DFT results

r2SCAN run on aluminum at the Σ3 (112)[1-10] symmetric tilt grain boundary in fcc iridium, Ir substitutional site, 0.5 Å off the boundary plane, 1 solute/0.72 nm² (remark: this method missed its lab check) finished: segregation energy from a substitutional site in bulk Ir (negative if bound) = 0.02 eV